Computed values

We ran r²SCAN+rVV10 on Si3S4 (I-4m2) and found that its density is 2.42 g/cm³, its energy above competing phases is 106 meV/atom, its cohesive energy is 4.36 eV/atom and its states at Fermi level is 0.03 per eV per atom.
When Cu2Mg3ZnO6 (C2/m) is calculated with r2SCAN, the density is 5.20 g/cm³, the energy above competing phases is 60 meV/atom and the cohesive energy is 4.58 eV/atom.
When Ga3AlO3 (C2/m) is calculated with r2SCAN, the density is 5.45 g/cm³, the energy above competing phases is 70 meV/atom, the cohesive energy is 4.82 eV/atom and the states at Fermi level is 0.11 per eV per atom.
When BaYNiO4 (Cmcm) is calculated with r²SCAN+U, the density is 6.31 g/cm³, the energy above competing phases is 36 meV/atom and the states at Fermi level is 0.10 per eV per atom.
We ran r²SCAN+rVV10 on MgSiO2(CO3) (P1) and found that its density is 2.75 g/cm³, its energy above competing phases is 48 meV/atom and its cohesive energy is 6.08 eV/atom.
We ran r2SCAN on NbCrCo2 (Cmcm) and found that its density is 8.26 g/cm³, its energy above competing phases is 43 meV/atom, its cohesive energy is 4.86 eV/atom and its states at Fermi level is 0.65 per eV per atom.
When ZrTi2Fe2Rh3Sn3 (P3m1) is calculated with r2SCAN, the density is 8.72 g/cm³, the energy above competing phases is 23 meV/atom, the cohesive energy is 5.18 eV/atom and the states at Fermi level is 0.52 per eV per atom.
When BiCu4O3 (C2/m) (no spin) is calculated with r²SCAN+rVV10, the density is 8.11 g/cm³, the cohesive energy is 4.08 eV/atom and the states at Fermi level is 0.092 per eV per atom.
When MgSiO3 (P63/mmc) (spin-paired calculation) is calculated with r2SCAN, the density is 3.59 g/cm³ and the cohesive energy is 5.75 eV/atom. In experiments on MgSiO3 (enstatite, Pbca), the density is 3.194 g/cm³ (298 K, X-ray diffraction).
We ran r2SCAN on ThMo2N5 (Pmmn) and found that its density is 7.34 g/cm³, its cohesive energy is 6.07 eV/atom and its states at Fermi level is 0.142 per eV per atom.
When Fe2Co3Sn (P4/nmm) is calculated with r2SCAN, the density is 8.88 g/cm³, the energy above competing phases is 54 meV/atom, the cohesive energy is 4.55 eV/atom and the states at Fermi level is 0.15 per eV per atom.
We ran r2SCAN on LiZn2ScS4 (P3m1) and found that its density is 3.28 g/cm³, its energy above competing phases is 36 meV/atom and its cohesive energy is 4.01 eV/atom.
We ran r2SCAN on AlF (P1) and found that its density is 2.98 g/cm³, its energy above competing phases is 58 meV/atom, its cohesive energy is 4.76 eV/atom and its states at Fermi level is 0.11 per eV per atom.
When YCo (P63/mmc) is calculated with r2SCAN, the density is 5.87 g/cm³, the energy above competing phases is 18 meV/atom, the cohesive energy is 4.52 eV/atom and the states at Fermi level is 0.53 per eV per atom.
When Pa2CrSi2 (Pbam) (spin-paired calculation) is calculated with r2SCAN, the density is 10.25 g/cm³, the cohesive energy is 5.48 eV/atom and the states at Fermi level is 0.872 per eV per atom.
When Tc4Os3Al (P-1) is calculated with r2SCAN, the density is 14.59 g/cm³, the energy above competing phases is 55 meV/atom, the cohesive energy is 6.80 eV/atom and the states at Fermi level is 0.62 per eV per atom.
When MnTi2O6 (I41md) is calculated with r²SCAN+U, the density is 4.52 g/cm³.
When Zr3Mn2GaN (Fd-3m) is calculated with r2SCAN, the density is 6.86 g/cm³, the energy above competing phases is 16 meV/atom, the cohesive energy is 5.28 eV/atom and the states at Fermi level is 0.46 per eV per atom.
When SrZnS2 (P21/c) is calculated with r2SCAN, the density is 3.69 g/cm³, the energy above competing phases is 99 meV/atom and the cohesive energy is 3.92 eV/atom.
When TiW5 (P4/mmm) (spin-paired calculation) is calculated with r2SCAN, the density is 16.88 g/cm³, the cohesive energy is 7.46 eV/atom and the states at Fermi level is 0.426 per eV per atom.
We ran r2SCAN on Li2BeO2 (P42/nmc) and found that its density is 2.45 g/cm³, its energy above competing phases is 242 meV/atom and its cohesive energy is 4.68 eV/atom.
We ran r2SCAN on Ru2Cu4Si (Cmc21) and found that its density is 9.45 g/cm³, its energy above competing phases is 66 meV/atom, its cohesive energy is 4.81 eV/atom and its states at Fermi level is 0.49 per eV per atom.
When Ge2IrO6 (P-421m) is calculated with r2SCAN, the density is 8.19 g/cm³, the energy above competing phases is 7 meV/atom, the cohesive energy is 5.07 eV/atom and the states at Fermi level is 0.14 per eV per atom.
We ran r²SCAN+rVV10 on YMg3AsP2 (R-3m) and found that its density is 3.14 g/cm³, its energy above competing phases is 46 meV/atom and its cohesive energy is 3.91 eV/atom.
We ran r²SCAN+rVV10 on Sc2SnO4 (P21/c) and found that its density is 4.61 g/cm³, its energy above competing phases is 56 meV/atom and its cohesive energy is 6.48 eV/atom.
When Ga3Ge2 (R-3m) is calculated with r2SCAN, the density is 5.33 g/cm³, the energy above competing phases is 49 meV/atom, the cohesive energy is 3.21 eV/atom and the states at Fermi level is 0.16 per eV per atom.
When Cu2RuWO6 (Pc) is calculated with r2SCAN, the density is 7.53 g/cm³, the energy above competing phases is 117 meV/atom, the cohesive energy is 5.23 eV/atom and the states at Fermi level is 0.19 per eV per atom.
We ran r2SCAN on BaTaAg (P-4m2) and found that its density is 7.85 g/cm³, its energy above competing phases is 64 meV/atom, its cohesive energy is 4.40 eV/atom and its states at Fermi level is 0.94 per eV per atom.
We ran r2SCAN on W9Si34 (C2/m) (spin-paired calculation) and found that its density is 6.37 g/cm³, its cohesive energy is 5.29 eV/atom and its states at Fermi level is 0.246 per eV per atom.
When Fe2AsP (P21/m) is calculated with PBEsol, the density is 7.59 g/cm³ and the states at Fermi level is 0.27 per eV per atom.
When Zr6SnSi2 (I4/mcm) is calculated with r2SCAN, the density is 6.49 g/cm³, the energy above competing phases is 47 meV/atom, the cohesive energy is 5.90 eV/atom and the states at Fermi level is 0.47 per eV per atom.
We ran r²SCAN+U on TiNb2O4 (R-3m) and found that its density is 5.23 g/cm³, its energy above competing phases is 269 meV/atom and its states at Fermi level is 0.16 per eV per atom.